We ran PET-MAD-S 1.6 (machine-learned potential) on Y<sub>3</sub>Au<sub>2</sub>Si (space group #123) and found that its G<sub>VRH</sub> is 22.91 GPa, its E<sub>VRH</sub> is 62.48 GPa, its c<sub>11</sub> is 97.01 GPa, its c<sub>12</sub> is 68.02 GPa, its c<sub>13</sub> is 60.87 GPa and its c<sub>33</sub> is 114.9 GPa.
We ran PET-OMat-S (machine-learned potential) on Cd<sub>2</sub>HgZn<sub>3</sub>S<sub>6</sub> (space group #156) and found that its G<sub>VRH</sub> is 23.05 GPa, its E<sub>VRH</sub> is 61.09 GPa, its c<sub>11</sub> is 86.79 GPa, its c<sub>12</sub> is 43.92 GPa, its c<sub>13</sub> is 38.23 GPa and its c<sub>33</sub> is 111.5 GPa.
We ran DFT-PBEsol on RbLiPdF<sub>6</sub> (space group #149) and found that its G<sub>VRH</sub> is 11.98 GPa, its E<sub>VRH</sub> is 31.27 GPa, its c<sub>11</sub> is 42.82 GPa, its c<sub>12</sub> is 18.27 GPa and its c<sub>13</sub> is 18.43 GPa.
We ran SevenNet-0 (machine-learned potential) on Rb<sub>2</sub>TeO<sub>2</sub>F<sub>4</sub> (space group #12) and found that its G<sub>VRH</sub> is 7.27 GPa, its E<sub>VRH</sub> is 18.83 GPa, its Voigt-Reuss-Hill Poisson ratio ν<sub>VRH</sub> is 0.295, its longitudinal sound speed in the polycrystalline material is 2.462 km/s, its transverse sound velocity v<sub>t</sub> of the polycrystalline aggregate is 1.327 km/s and its θ<sub>D</sub> from elastic constants is 167.8 K.
We ran PET-MAD-S 1.6+D3(BJ) (machine-learned potential) on Mg2V2O7 (space group C2/m) and found that its G<sub>VRH</sub> is 42.91 GPa, its E<sub>VRH</sub> is 114.1 GPa, its Voigt-Reuss-Hill Poisson ratio ν<sub>VRH</sub> is 0.330, its longitudinal sound speed in the polycrystalline material is 7.147 km/s, its transverse sound velocity v<sub>t</sub> of the polycrystalline aggregate is 3.599 km/s and its θ<sub>D</sub> from elastic constants is 525.4 K.
We ran MACE-MPA-0 (machine-learned potential) on B3AlP2Sb2 (space group P3m1) (remark: doubtful: it relaxed to a cell whose proportions differ from the given one's by over 8%) and found that its G<sub>VRH</sub> is 36.28 GPa, its E<sub>VRH</sub> is 97.11 GPa, its c<sub>11</sub> is 149.3 GPa, its c<sub>12</sub> is 69.89 GPa, its c<sub>13</sub> is 73.22 GPa and its c<sub>33</sub> is 171.7 GPa.
We ran BEEF-vdW on NaZnSb (space group #216) and found that its G<sub>VRH</sub> is 10.79 GPa, its E<sub>VRH</sub> is 28.99 GPa, its c<sub>11</sub> is 53.06 GPa, its c<sub>12</sub> is 19.90 GPa, its c<sub>44</sub> is 8.03 GPa and its Voigt-Reuss-Hill Poisson ratio ν<sub>VRH</sub> is 0.344.
When Ti2ZrZn3 (space group P4/mmm) is calculated with DFT-PBEsol, the G<sub>VRH</sub> is 50.56 GPa, the E<sub>VRH</sub> is 133.4 GPa, the c<sub>11</sub> is 147.6 GPa, the c<sub>12</sub> is 108.6 GPa, the c<sub>13</sub> is 111.9 GPa and the c<sub>33</sub> is 149.2 GPa.
When InGaGe<sub>2</sub>O<sub>7</sub> (space group #74) is calculated with DFT-PBEsol, the G<sub>VRH</sub> is 67.40 GPa, the E<sub>VRH</sub> is 183.2 GPa, the highest zone-center phonon frequency of the computed cell is 847.1 cm^-1, the Voigt-Reuss-Hill Poisson ratio ν<sub>VRH</sub> is 0.359, the longitudinal sound speed in the polycrystalline material is 6.806 km/s and the transverse sound velocity v<sub>t</sub> of the polycrystalline aggregate is 3.195 km/s.
When Ta<sub>2</sub>CrMn<sub>3</sub> (space group #166) is calculated with SevenNet-0 (machine-learned potential), the G<sub>VRH</sub> is 31.14 GPa, the E<sub>VRH</sub> is 88.70 GPa, the c<sub>11</sub> is 243.3 GPa, the c<sub>12</sub> is 162.5 GPa, the c<sub>13</sub> is 174.8 GPa and the c<sub>33</sub> is 249.5 GPa.
When MoRh<sub>2</sub>Al (space group #123) is calculated with PET-OMAD-S (machine-learned potential), the G<sub>VRH</sub> is 127.0 GPa, the E<sub>VRH</sub> is 322.2 GPa, the c<sub>11</sub> is 417.0 GPa, the c<sub>12</sub> is 109.7 GPa, the c<sub>13</sub> is 175.7 GPa and the c<sub>33</sub> is 328.0 GPa.
We ran PET-OMAD-S+D3(BJ) (machine-learned potential) on LiGaSSe (space group I212121) and found that its G<sub>VRH</sub> is 17.45 GPa, its E<sub>VRH</sub> is 46.44 GPa, its highest zone-center phonon frequency of the computed cell is 414.0 cm^-1, its Voigt-Reuss-Hill Poisson ratio ν<sub>VRH</sub> is 0.330, its longitudinal sound speed in the polycrystalline material is 4.241 km/s and its transverse sound velocity v<sub>t</sub> of the polycrystalline aggregate is 2.135 km/s.
We ran DFT-PBEsol on ZnIn<sub>2</sub>SnN<sub>4</sub> (space group #25) and found that its G<sub>VRH</sub> is 55.55 GPa, its E<sub>VRH</sub> is 146.8 GPa, its highest zone-center phonon frequency of the computed cell is 626.9 cm^-1, its Voigt-Reuss-Hill Poisson ratio ν<sub>VRH</sub> is 0.321, its longitudinal sound speed in the polycrystalline material is 5.595 km/s and its transverse sound velocity v<sub>t</sub> of the polycrystalline aggregate is 2.873 km/s.
When In<sub>4</sub>AlAs<sub>5</sub> (space group #44) is calculated with SevenNet-l3i5 (machine-learned potential), the G<sub>VRH</sub> is 23.56 GPa, the E<sub>VRH</sub> is 61.68 GPa, the Voigt-Reuss-Hill Poisson ratio ν<sub>VRH</sub> is 0.309, the calculated Vickers hardness (empirical relation) is 3.558 GPa, the longitudinal sound speed in the polycrystalline material is 4.112 km/s and the transverse sound velocity v<sub>t</sub> of the polycrystalline aggregate is 2.163 km/s.
When trigonal ordered In0.25Ga0.25Al0.5Sb (space group P3m1, #156) is calculated with DFT-PBEsol, the G<sub>VRH</sub> is 25.56 GPa, the E<sub>VRH</sub> is 65.43 GPa, the c<sub>11</sub> is 86.07 GPa, the c<sub>12</sub> is 35.00 GPa, the c<sub>13</sub> is 25.31 GPa and the c<sub>33</sub> is 103.0 GPa.
When Cu2ZnGeSe3Te (space group Cm) is calculated with PET-MAD-S 1.6 (machine-learned potential), the G<sub>VRH</sub> is 26.04 GPa, the E<sub>VRH</sub> is 68.23 GPa, the highest zone-center phonon frequency of the computed cell is 242.0 cm^-1, the Voigt-Reuss-Hill Poisson ratio ν<sub>VRH</sub> is 0.310, the longitudinal sound speed in the polycrystalline material is 4.090 km/s and the transverse sound velocity v<sub>t</sub> of the polycrystalline aggregate is 2.146 km/s.
When W<sub>3</sub>RhAl<sub>4</sub> (space group #65) is calculated with PET-OMat-S (machine-learned potential), the G<sub>VRH</sub> is 70.53 GPa, the E<sub>VRH</sub> is 186.9 GPa, the Voigt-Reuss-Hill Poisson ratio ν<sub>VRH</sub> is 0.325, the longitudinal sound speed in the polycrystalline material is 5.100 km/s, the transverse sound velocity v<sub>t</sub> of the polycrystalline aggregate is 2.595 km/s and the θ<sub>D</sub> from elastic constants is 350.2 K.
We ran MACE-MPA-0 (machine-learned potential) on LaCuZnGa2 (space group I-4m2) and found that its G<sub>VRH</sub> is 36.99 GPa, its E<sub>VRH</sub> is 94.35 GPa, its c<sub>11</sub> is 133.4 GPa, its c<sub>12</sub> is 26.14 GPa, its c<sub>13</sub> is 54.72 GPa and its c<sub>33</sub> is 92.85 GPa.
When TaW3Ni2 (space group Fmm2) is calculated with EAM (force field), the G<sub>VRH</sub> is 126.6 GPa, the E<sub>VRH</sub> is 326.8 GPa, the highest zone-center phonon frequency of the computed cell is 330.9 cm^-1, the formation energy referenced to the I4/mcm phases of W<sub>2</sub>Ni and Ta<sub>2</sub>Ni is -16.46 meV atom⁻¹, the Voigt-Reuss-Hill Poisson ratio ν<sub>VRH</sub> is 0.291 and the longitudinal sound speed in the polycrystalline material is 5.140 km/s.
We ran MACE-MPA-0 (machine-learned potential) on LaCuO2 (space group Pmma) and found that its G<sub>VRH</sub> is 21.77 GPa, its E<sub>VRH</sub> is 58.37 GPa, its Voigt-Reuss-Hill Poisson ratio ν<sub>VRH</sub> is 0.340, its longitudinal sound speed in the polycrystalline material is 3.901 km/s, its transverse sound velocity v<sub>t</sub> of the polycrystalline aggregate is 1.920 km/s and its θ<sub>D</sub> from elastic constants is 252.2 K.
We ran DFT-PBEsol on monoclinic BaSnBiTaO6 (space group Cm, #8) and found that its G<sub>VRH</sub> is 26.99 GPa, its E<sub>VRH</sub> is 73.42 GPa, its Voigt-Reuss-Hill Poisson ratio ν<sub>VRH</sub> is 0.360, its longitudinal sound speed in the polycrystalline material is 3.978 km/s and its transverse sound velocity v<sub>t</sub> of the polycrystalline aggregate is 1.861 km/s.
When Sn<sub>2</sub>BiSbTe<sub>5</sub> (space group #160) is calculated with rVV10, the G<sub>VRH</sub> is 12.29 GPa, the E<sub>VRH</sub> is 32.48 GPa, the c<sub>11</sub> is 55.09 GPa, the c<sub>12</sub> is 23.37 GPa, the c<sub>13</sub> is 20.36 GPa and the c<sub>33</sub> is 38.92 GPa.
When Zn<sub>2</sub>GeSiAs<sub>4</sub> (space group #121) is calculated with PET-OMat-S (machine-learned potential), the G<sub>VRH</sub> is 38.48 GPa, the E<sub>VRH</sub> is 95.66 GPa, the c<sub>11</sub> is 97.05 GPa, the c<sub>12</sub> is 43.56 GPa, the c<sub>13</sub> is 44.67 GPa and the c<sub>33</sub> is 98.52 GPa.
We ran SevenNet-0 (machine-learned potential) on Nb<sub>3</sub>Hg (space group #223) and found that its G<sub>VRH</sub> is 43.32 GPa, its E<sub>VRH</sub> is 120.2 GPa, its c<sub>11</sub> is 260.0 GPa, its c<sub>12</sub> is 137.5 GPa, its c<sub>44</sub> is 34.25 GPa and its Voigt-Reuss-Hill Poisson ratio ν<sub>VRH</sub> is 0.388.